clean m-HfO2(001), surface Hf atom (bonded to 4 O and 2 H, and to Si of the adsorbate; 0.8 Å below the adsorbate-free surface's top heavy atom) beside intact adsorbed SiH4, θ = 0.95 nm⁻² by HSE06 ΔSCF on r2SCAN+rVV10 geometries (remark: its lab check passed, but had no case like this; the surface is metastable, as it has a lower form; at best metastable, as a reacted form is lower; a bond of the surface opens; less sure for a transition metal in a compound) → core-level Hf 4f7/2 binding-energy shift (relative to the substrate's own line) -0.10 eV